Simulation summary

compound; space group; case; functional; result; experiment
Al7CuTh4; Fmm2; -; r2SCAN meta-GGA; "density 7.06 g/cm³; energy above competing phases 12 meV/atom; cohesive energy 4.86 eV/atom; states at Fermi level 0.41 per eV per atom"; -
Ce2O3; P-3m1; -; r2SCAN meta-GGA; "density 6.92 g/cm³; energy above competing phases 25 meV/atom; cohesive energy 6.92 eV/atom"; density 6.86 g/cm³ (hexagonal, 298 K)
LiBiF6; R-3; -; r2SCAN+rVV10; "density 5.45 g/cm³; energy above competing phases -107 meV/atom; cohesive energy 3.58 eV/atom"; -
MgPbCl6; C2; -; r2SCAN+rVV10; "density 3.53 g/cm³; energy above competing phases 42 meV/atom; cohesive energy 2.99 eV/atom"; -
Ti3Ge3Sb2S; Cmme; -; r2SCAN meta-GGA; "density 6.57 g/cm³; energy above competing phases 100 meV/atom; cohesive energy 4.31 eV/atom; states at Fermi level 0.36 per eV per atom"; -
wolframite-type TaScO4; P2/c; -; r2SCAN meta-GGA; "density 6.89 g/cm³; energy above competing phases -72 meV/atom; cohesive energy 7.35 eV/atom"; -
NaTl2YCl6; I4/m; -; r2SCAN meta-GGA; "density 4.24 g/cm³; energy above competing phases 9 meV/atom; cohesive energy 3.68 eV/atom"; -
CsInF4; Cmcm; -; r2SCAN meta-GGA; "density 4.43 g/cm³; energy above competing phases 9 meV/atom; cohesive energy 4.03 eV/atom"; -
Nb2PdSe6; C2/m; -; r2SCAN+rVV10; "density 6.21 g/cm³; energy above competing phases 9 meV/atom; cohesive energy 4.60 eV/atom; states at Fermi level 0.18 per eV per atom"; -
ScNaO2; P63/mmc; -; r2SCAN meta-GGA; "density 3.53 g/cm³; energy above competing phases 18 meV/atom; cohesive energy 5.79 eV/atom"; -
AlGe6VO16; Pmmm; -; r2SCAN+rVV10; "density 5.76 g/cm³; cohesive energy 5.41 eV/atom"; -
ThCaF6; P-6m2; -; r2SCAN meta-GGA; "density 6.20 g/cm³; energy above competing phases 76 meV/atom; cohesive energy 5.95 eV/atom"; -
Ac4Ir16B16H; P1; no spin; r2SCAN meta-GGA; "density 14.19 g/cm³; cohesive energy 6.75 eV/atom; states at Fermi level 0.253 per eV per atom"; -
La3Tl5; Cmcm; -; r2SCAN meta-GGA; "density 9.90 g/cm³; energy above competing phases -42 meV/atom; cohesive energy 3.32 eV/atom; states at Fermi level 0.60 per eV per atom"; -
nickeline (NiAs); -; -; r2SCAN meta-GGA; "density 7.87 g/cm³; cohesive energy 4.05 eV/atom; states at Fermi level 0.46 per eV per atom"; density 7.79 g/cm³ (nickeline)
PaEu2O4Cl; P4/mmm; -; r2SCAN meta-GGA; "density 7.78 g/cm³; energy above competing phases 8 meV/atom; cohesive energy 6.39 eV/atom; states at Fermi level 0.15 per eV per atom"; -
rock salt PbTe; Fm-3m; -; r2SCAN meta-GGA; "density 7.96 g/cm³; energy above competing phases -297 meV/atom; cohesive energy 3.05 eV/atom"; density 8.164 g/cm³ (cubic, 298 K), cohesive energy 465 kJ/mol (heats of formation)
Rh3Mg2Ge; P-3m1; -; DFT (PBEsol); "density 8.54 g/cm³; states at Fermi level 0.23 per eV per atom"; -
Ag2SiSe3; C2/m; -; r2SCAN+rVV10; "density 5.52 g/cm³; energy above competing phases 68 meV/atom; cohesive energy 3.48 eV/atom"; -
CaRhSi; P21/c; -; r2SCAN meta-GGA; "density 4.95 g/cm³; energy above competing phases 50 meV/atom; cohesive energy 4.92 eV/atom; states at Fermi level 0.31 per eV per atom"; -
Sn2Pt6P; I4/mmm; -; r2SCAN meta-GGA; "density 15.62 g/cm³; energy above competing phases 66 meV/atom; cohesive energy 5.29 eV/atom; states at Fermi level 0.24 per eV per atom"; -
Rb2ZrO3; Pnma; -; r2SCAN meta-GGA; "density 4.39 g/cm³; energy above competing phases -48 meV/atom; cohesive energy 5.28 eV/atom"; -
FeOs2Si; Fm-3m; -; r2SCAN meta-GGA; "density 14.94 g/cm³; energy above competing phases 39 meV/atom; cohesive energy 6.56 eV/atom; states at Fermi level 0.55 per eV per atom"; -
Ra3NaSbO6; C2/c; -; r2SCAN meta-GGA; "density 7.38 g/cm³; energy above competing phases 149 meV/atom; cohesive energy 4.53 eV/atom"; -
Ni2LaSi2; I4/mmm; -; r2SCAN meta-GGA; "density 6.37 g/cm³; cohesive energy 5.29 eV/atom; states at Fermi level 0.71 per eV per atom"; -
PbHfO3; R3c; -; r2SCAN meta-GGA; "density 10.11 g/cm³; energy above competing phases 18 meV/atom; cohesive energy 6.30 eV/atom"; -
ZrGe2N4; R-3m; -; r2SCAN+rVV10; "density 5.80 g/cm³; energy above competing phases 100 meV/atom; cohesive energy 5.43 eV/atom"; -
GaCuLa2Si; Imm2; -; r2SCAN meta-GGA; "density 6.44 g/cm³; energy above competing phases 161 meV/atom; cohesive energy 4.37 eV/atom; states at Fermi level 0.68 per eV per atom"; -
AcRu2; P63/mmc; -; DFT (PBE); "density 11.74 g/cm³; cohesive energy 5.66 eV/atom; states at Fermi level 1.13 per eV per atom"; -
Ni2LaB2C; I4/mmm; -; r2SCAN meta-GGA; "density 6.90 g/cm³; energy above competing phases 3 meV/atom; cohesive energy 6.01 eV/atom; states at Fermi level 0.36 per eV per atom"; -
HoHfN2; P4/mmm; -; r2SCAN meta-GGA; "density 12.11 g/cm³; energy above competing phases 91 meV/atom; states at Fermi level 0.19 per eV per atom"; -
wurtzite AlSb; P63mc; -; r2SCAN+D4; "density 4.24 g/cm³; energy above competing phases 8 meV/atom"; AlSb (F-43m): density 4.26 g/cm³ (300 K)